[one-shot HSE06 on r2SCAN+rVV10 orbitals and geometries] freestanding (110)-oriented tetragonal HfO2 (P42/nmc) thin film with a thickness of 5 cation layers, indexed on a 3.6 × 3.6 × 5.2 Å cell, bare, held to its symmetry (remark: not checked against measurements; keeps its phase only while its symmetry is held; the k-mesh can miss a band edge): electron affinity measured from the bulk EC to the mean of the two surface vacuum levels = 2.65 eV